Calculated properties

Task: estimate the GGA-PBEsol result for Ru3TaGe2 [P4/mmm] ([001] axis strained uniaxially by -0.8%).
Answer: density of states within about 0.2 eV of the Fermi level 0.561 states/eV per atom and uniaxial stress, positive in tension -1.733 GPa

Task: estimate the HSE06 result for In4Ga2AlAsSb6 [Cm] (remark: doubtful: it includes the strain energy of another functional's geometry).
Answer: energy of mixing from Ga6AlAsSb6 and In6AlAsSb6 in the Imm2 structure 6.156 meV/atom

Q: What does r²SCAN+D4 give for Au3K3P2 [R-3m]?
A: The static dielectric constant is 13.3.

Task: estimate the rVV10 result for ordered In0.25Al0.75P0.75Sb0.25 [P3m1].
Answer: bulk modulus 64 GPa

Q: What does HSE06 give for Ga2Co2LaB [P4/mmm]?
A: The elastic constant C13 is 54.61 GPa, the elastic constant C33 is 205.1 GPa, the elastic constant C44 is 84.18 GPa, the largest spin moment on one atom is 1.397 μB, the Poisson's ratio (Hill average) is 0.212 and the longitudinal speed of sound in a polycrystal is 5.538 km/s.

Q: What does MVS give for Na2SrGeBr6 [R3]?
A: The mean electron effective mass is 1.39 electron masses.

Task: estimate the HSEsol result for SnAg4Ni [C2/m] (in the PdAg4Sn lattice).
Answer: density of states within about 0.2 eV of the Fermi level 0.299 states/eV per atom

Task: estimate the GGA-PBEsol result for ZnAg2O4 [I4_1/a].
Answer: lowest optical phonon at the zone centre (negative if imaginary) -39.15 cm⁻¹

Task: estimate the r²SCAN result for ScZnRhO4 [Imma].
Answer: hole mass (harmonic mean over directions) 1.873 m_e

Q: What does r²SCAN give for Si4C3Ge [P-43m] (+1% biaxial strain in the (001) plane)?
A: The density of states within about 0.2 eV of the Fermi level is 0.107 states/eV per atom, the energy relative to the unstrained cell is 2.463 meV/atom and the mean in-plane stress, positive in tension is 3.167 GPa.

Q: What does WC give for MgCaS2 [P4/mmm]?
A: The mean electron effective mass is 0.34 electron masses.

Q: What does GGA-PBEsol give for AuCu2 [Cmcm]?
A: The density of states within about 0.2 eV of the Fermi level is 0.321 states/eV per atom, the Drude plasma energy (mean over directions) is 7.909 eV and the resistivity times mean free path, ρλ (mean over directions) is 8.086 10⁻¹⁶ Ω m².